LAK on r2SCAN geometries gives an O atom (bonded to 1 In, 1 Ga and 2 Zn; 2.55 Å from the defect) at an O vacancy (charge +2; the missing O was bonded to 2 In and 2 Zn; nearest metals Zn at 2.0 Å, In at 2.2 Å, In at 2.5 Å, Zn at 2.6 Å and Ga at 3.1 Å) in amorphous InGaZnO4 (remark: such values missed their lab check; a learned potential made the glass; includes a lasting rearrangement of the glass) a ¹⁷O quadrupole coupling constant (C_Q) of 1.38 MHz.